First-principles data

r²SCAN gives the Fe2AlB2 MAB phase (061) surface a surface energy per unit area of 2.4 J/m2.
HSE predicts that Pb8Ti8O23 in #6 has a calculated band-gap energy of 0.8 eV.